Computed values

When MgZn₂Cl₆ [C2/m, no. 12] is calculated with rVV10, the shear modulus (Hill average) is 12.49 GPa, the Young's modulus (Hill average) is 32.49 GPa and the Poisson's ratio (Hill average) is 0.301.